- YHBrI in P-3m1: MS0 (remark: doubtful: differences from other cells or methods may come from unequal k-meshes, smearings or other settings) hole mass (harmonic mean over directions) 1.051 m_e
- SrPb2C3O9 in C2: mBJ hole mass (harmonic mean over directions) 2.857 m_e
- BaAl2Ti2O8 in P-3: r²SCAN (remark: doubtful) hole mass (harmonic mean over directions) 3.789 m_e
- N2SI2 in P21/c, sheet, 2 layers: r2SCAN+D3(BJ) hole mass (harmonic mean over directions) 0.810 m_e
- BeTlSbCl6 in P3: LDA hole mass (harmonic mean over directions) 4.711 m_e
- As4Te3S3 in Cm: LDA hole mass (harmonic mean over directions) 0.809 m_e
- Pt3SeS5 in Cm, nanosheet, 1-layer-thick film: r2SCAN+rVV10 hole mass (harmonic mean over directions) 1.237 m_e
- Na4MgSiGeSe6 in P1: PBEsol hole mass (harmonic mean over directions) 1.008 m_e, energy of mixing from Na4MgSi2Se6 and Na4MgGe2Se6 in the C2 structure -1.496 meV/atom
- SrAgTaS4 in P21/m: r2SCAN+D3(BJ)-ATM+SOC hole mass (harmonic mean over directions) 1.304 m_e
- CsRbPdH4 in I-4m2: HSE06 (remark: doubtful) hole mass (harmonic mean over directions) 7.391 m_e
- CsKIn2F6 in R3: N12 hole mass (harmonic mean over directions) 1.968 m_e, energy of mixing from KInF3 and CsInF3 in the R-3 structure 8.089 meV/atom
- Cu2HfSe2Te in C2/m: optB88-vdW hole mass (harmonic mean over directions) 0.277 m_e